DFT results

1. Mo(110)/w-Al0.67Sc0.33N(0001)/Mo(110) capacitor in short circuit, 8 cation planes thick, ordered alloy with zigzag chains of the rarer cation, bcc Mo strained to fit the film, abrupt single-domain model, with Sc in place of all the outermost cations at its top interface, at the bottom electrode: RPBE on r²SCAN+rVV10 geometries (remark: the same calculation in r2SCAN+rVV10 missed its lab check; carriers spilled into the film in r2SCAN+rVV10, so barriers and fields reflect a pinned band edge, not the interface; includes any change in the interface's bonding) n-type Schottky barrier for P away from the electrode relative to P toward it -0.58 eV